Compound; Symmetry; Case; Functional; Remark; Result
YbFe2Ge2; I4/mmm; spins alternating (110) planes; PBEsol; -; "DOS within ~0.4 eV of E_F 2.891 states/eV per atom; maximum local spin moment 1.163 μB; total energy with respect to the ferromagnetically initialised solution 7.29 meV per Fe atom"
Hf2NbSnS8; P2/m, #10; -; MS-PBEl; -; DOS within ~0.4 eV of E_F 0.263 states/eV per atom
Zr5Sb4; P6_3/mcm, #193; -; WC; -; DOS within ~0.4 eV of E_F 0.609 states/eV per atom
Fe10MnCo; P-1, #2; -; PBEsol; -; "DOS within ~0.4 eV of E_F 0.998 states/eV per atom; spin polarisation of the electronic states near the Fermi level 30.43 %; maximum local spin moment 2.276 μB"
In2SnS; P1; -; r²SCAN; -; "DOS within ~0.4 eV of E_F 0.203 states/eV per atom; total energy with respect to the I-42d-ordered phase 55.72 meV/atom"
Ta3ReS6Se2; Imm2, #44; (010) plane strained biaxially by -3%; mTASK; -; DOS within ~0.4 eV of E_F 0.301 states/eV per atom
TiHfZrTaSe8; Cm, #8; under 4 GPa; rev-vdW-DF2; -; DOS within ~0.4 eV of E_F 0.358 states/eV per atom
CaCu3O4; Pm-3n, #223; -; LDA; -; DOS within ~0.4 eV of E_F 0.388 states/eV per atom
ordered Fe5Al0.5Ga2.5; Immm, #71; -; mBEEF; -; "DOS within ~0.4 eV of E_F 0.612 states/eV per atom; spin polarisation of the electronic states near the Fermi level -36.33 %; maximum local spin moment 2.557 μB"
AlMo; I4_1/amd, #141; -; r2SCAN+SOC; -; "DOS within ~0.4 eV of E_F 0.325 states/eV per atom; energy per atom referenced to the C2/m structure -69.98 meV/atom"
Pt7Ni4; P-1, #2; (010) plane strained biaxially by -2%; r²SCAN; -; "DOS within ~0.4 eV of E_F 1.049 states/eV per atom; spin polarisation of the electronic states near the Fermi level -46.63 %; maximum local spin moment 0.951 μB"
Ni4PdAgIn6; P2/m, #10; -; BEEF-vdW; -; DOS within ~0.4 eV of E_F 0.522 states/eV per atom
TiNbAl6; Cmmm; -; HSE06; -; DOS within ~0.4 eV of E_F 0.256 states/eV per atom
Mg2ZnAl; P2_1/m, #11; P21/m ordering, 0% unlike pairs; r2SCAN-L; -; DOS within ~0.4 eV of E_F 0.351 states/eV per atom
VCrMo2C2N2; P-3m1, #164; -; r²SCAN; -; DOS within ~0.4 eV of E_F 0.387 states/eV per atom
Fe2TeS6; P4_2/mnm, #136; under 10 GPa; rSCAN; -; "DOS within ~0.4 eV of E_F 0.457 states/eV per atom; spin polarisation of the electronic states near the Fermi level -27.60 %; maximum local spin moment 1.593 μB"
CrRu2ZnCd; Pmmn, #59; at the lattice parameters of CrRu2ZnGa; PBEsol; -; "DOS within ~0.4 eV of E_F 0.847 states/eV per atom; spin polarisation of the electronic states near the Fermi level 19.08 %; maximum local spin moment 0.610 μB"
ordered SnS0.25Se1.5Te0.25; P3m1, #156; -; rVV10; -; "DOS within ~0.4 eV of E_F 0.246 states/eV per atom; modulus of rigidity (Hill average) 14.26 GPa; Young's modulus (Voigt–Reuss–Hill average) 37.50 GPa; second-order elastic constant C11 81.45 GPa; second-order elastic constant C12 30.82 GPa; second-order elastic constant C13 20.99 GPa"
WMoC; Pca2_1, #29; -1.6% strain applied along the [001] axis; r²SCAN; -; "DOS within ~0.4 eV of E_F 0.511 states/eV per atom; strain energy per atom 4.169 meV/atom; longitudinal stress in uniaxial tension (+) or compression (−) -6.537 GPa"
ordered VPtSe3.5Te0.5; P3m1, #156; FM ordering; HSE06+D3(BJ); doubtful: the run may have ended in a false, metastable or unconverged electronic or spin state; "DOS within ~0.4 eV of E_F 0.229 states/eV per atom; spin polarisation of the electronic states near the Fermi level 50.72 %; maximum local spin moment 1.807 μB"
TaNb2Ni2Al7; Cm; -; v2-sregTM; -; DOS within ~0.4 eV of E_F 0.604 states/eV per atom
TiMo2S8; C2/m; -; r2SCAN+rVV10; -; DOS within ~0.4 eV of E_F 0.440 states/eV per atom
ordered Pd5AuSe0.5S0.5; I4/mmm, #139; +2% strain applied along the [001] axis; vdW-DF2; -; DOS within ~0.4 eV of E_F 0.637 states/eV per atom
ordered HfTiCdAl0.5Ga0.5; Pmm2, #25; at the lattice parameters of Hf2Ti2In2AlGa; PBEsol; -; DOS within ~0.4 eV of E_F 0.870 states/eV per atom